Calculations on Yb₂V₂O₇ pyrochlore with DFT (r2SCAN) (remark: the magnetic order is undecided) yield a net magnetization of 0.00 μB/atom. In the lab, it shows a saturation moment per atom of 0.487 μB (pyrochlore, 4.2 K, fields up to 1.5 T).
With DFT (r2SCAN), we obtain for triclinic K₃Ba(CN₂)(OCN)₃ (P1, no. 1) a net magnetization of 0.00 μB/atom.
With r2SCAN+rVV10, we obtain for orthorhombic Ag₃PTe₄ (Pmn2₁, no. 31) a net magnetization of 0.00 μB/atom.
With r2SCAN+rVV10, we obtain for Y5CdSi6Te18 (P321) (remark: the magnetic order is undecided) a net magnetization of 0.03 μB/atom.
With DFT (r2SCAN), we obtain for Ti3Ag2N2 (R-3m) a net magnetization of 0.00 μB/atom.
With DFT (r2SCAN), we obtain for trigonal Y₄O₅Te (P3̄m1, no. 164) a net magnetization of 0.00 μB/atom.
Calculations on rhombohedral barium lanthanum oxide (Ba₃La₄O₉) (R3, no. 146) with hybrid DFT (HSE06) yield a net magnetization of 0.00 μB/atom.
With HSE06+D3, we obtain for monoclinic In(OH)₂F (P2₁, no. 4) a net magnetization of 0.00 μB/atom.